the reaction SiHOC(CH3)(CHC(CH3)(O))* → acac* + SiH* on Si-terminated NiSi2(111), acac: acetylacetonate | optB88-vdW//rev-vdW-DF2 (remark: the same calculation in rev-vdW-DF2 missed its lab check) | activation energy (Ea) relative to the adsorbed reactant state: 1.34 eV
clean amorphous InGaZnO₄ surface, surface O atom (bonded to 2 Ga and Zn; 3.1 Å below the surface's top heavy atom) | HSE06 ΔSCF on r²SCAN+rVV10 geometries (remark: its lab check passed, but had no case like this; one small patch, and a learned potential made the glass) | O 1s binding energy (referenced to the vacuum level, calibrated to one measured line): 536.42 eV | O 1s CLS relative to the substrate component: 0.38 eV